DFT results

Calculations on NiSiO3 (C2/c, monoclinic) with r²SCAN yield an E_f of -2.2 eV/atom. Calculations on a (101) film of CaGe3 (about 13 Å thick, with Ga for the outermost Ge) with PBEsol yield a ⟨dNN⟩ of 2.731 Å, a thickness between the outermost atoms of 11.82 Å and a distance from a substituted site to the nearest host atom in the film of 2.666 Å. With MVS, we obtain for the (110) surface of B2CS (I-42d) (7.3 Å film) a calculated band gap of 1.1 eV. With HSE06, we obtain for an atomically thin sheet of ZrSnS4 (Pmn21, orthorhombic) (1L nanosheet) a CBM depth below vacuum of 6.1 eV. With Hartree-Fock, we obtain for P on the S site (2-fold site) in PtGeS2Se (C2/m, monoclinic) (with 12.5% phosphorus) a net magnetic moment of the simulation cell (spin only) of 1 Bohr magnetons and a largest atomic spin magnetic moment of 0.421 Bohr magnetons. Calculations on Ir on the Ga site in 2H-GaP (on 1 of 18 sublattice sites) with r2SCAN+D3(BJ) yield a substitution energy E_sub of 2.1 eV. With PBEsol, we obtain for Cu on the Ag site (site 2 of 3) in PtAg5 (P-6m2, hexagonal) (on 1 of 20 sublattice sites) (remark: doubtful) a density of states N(E) averaged over approximately EF ± 0.4 eV of 0.356 states/eV per atom. With r2SCAN+rVV10, we obtain for the (100) surface of La2Ni2Ga (P4/mbm, tetragonal) (7.2 Å thick) a surface energy σ of 1.3 J/m^2.